[LAK on r2SCAN geometries] glassy InGaZnO4, O atom (bonded to 1 In and 2 Ga; 3.39 Å from the defect) at an O vacancy (charge 0; the missing O was bonded to 2 In and 1 Ga; nearest metals Ga at 1.7 Å, In at 1.9 Å, In at 2.7 Å, In at 3.5 Å and In at 3.6 Å) (remark: such values missed their lab check; a learned potential made the glass): ¹⁷O quadrupole coupling constant (C_Q) = 5.08 MHz